Computed values

| crystal | case | method | remark | reduction of the lattice thermal conductivity at 300 K [%] | added thermal resistivity at 300 K [m K/kW] |
|---|---|---|---|---|---|
| 4H-silicon carbide | La_{Si} defect, 4H polytype, quasi-cubic (k) Si site, charge -1, no free-carrier scattering, 1e20 defects/cm³, averaged over directions | PBEsol (partly with r2SCAN force constants) + T-matrix and Boltzmann transport | the same calculation in r2SCAN missed its lab check on dopants that give free carriers; the defect's scattering is probably a little low; from a small supercell, whose images affect the defect strongly | 72 | 5.9 |